Computed values

Q: What does r²SCAN+rVV10 give for Be2Cl6Cu [C2/c, no. 15]?
A: The hole effective mass at 18° from the a axis is 4.6 mₑ, the hole effective mass along the b axis is 13 mₑ and the m_h* (18° from c*) is 18 mₑ.